Calculated properties

ordered Hf₀.₅Zr₀.₅O₂ [Pc, monoclinic], Hf-site Ag (AgHf), polar orthorhombic phase, Hf and Zr in alternate (001) planes, charge 0, spin 1/2, about C1 symmetry, nucleus: Zr with 7 O at 2.09 to 2.26 Å, 2.09 Å from the atom with the most spin by PBEsol on HSE06 geometries (remark: hardly checked against measurements for such a metal; the isotropic part lacks core polarization) → ⁹¹Zr dipolar hyperfine term T (A∥ = a_iso + 2T) -0.75 MHz